Computed values

Rb<sub>2</sub>ZrBr<sub>6</sub>, thin film exposing the (111) face, around 12 Å in thickness, indices relative to the ordered structure's axes, outermost Rb exchanged for Tl by vdW-DF3-opt1 -> ionization energy 6.86 eV
SrHN [Pnma], (010) surface, 9.7 Å film by SG4 -> ionization energy 2.62 eV
trigonal UBi<sub>2</sub>O<sub>6</sub> [P-3m1], (11-20) slab, film thickness 3.9 Å by GGA-PBEsol -> ionization energy 6.18 eV
HgTeSe<sub>2</sub>, As on the Se site (AsSe) in a sheet, 1 of 24 replaced by r²SCAN -> ionization energy 5.63 eV
triclinic CsHS<sub>2</sub>O<sub>7</sub> [P-1], (001) slab, film thickness 8.6 Å by HISS+SOC -> ionization energy 8.97 eV
NaRuBi2O6 [P21/c], (001) surface, 12.0 Å film by HSE (remark: not the ground state) -> ionization energy 5.19 eV
tin dioxide (SnO<sub>2</sub>), In on the Sn site (InSn) in a sheet, 1 of 12 replaced by HSE -> ionization energy 9.16 eV
monoclinic MgPbS<sub>2</sub> [C2/m], (100) slab, film thickness 22.5 Å by mBEEF -> ionization energy 4.71 eV
hexagonal Zn<sub>3</sub>S<sub>2</sub>Te [P6<sub>3</sub>mc], (10-10) slab, film thickness 10.3 Å by HSE -> ionization energy 5.10 eV
tetragonal LiMgBN<sub>2</sub> [I-4m2], (100) slab, film thickness 3.8 Å by rMS-RPBEl -> ionization energy 4.55 eV
monoclinic SrBiBS<sub>4</sub> [C2/m], (110) slab, film thickness 11.2 Å by r²SCAN -> ionization energy 5.62 eV
rhombohedral ordered GeHf<sub>0.5</sub>Ti<sub>0.5</sub>O<sub>3</sub> [R3m], (11-20) slab, film thickness 5.6 Å by HSE -> ionization energy 6.62 eV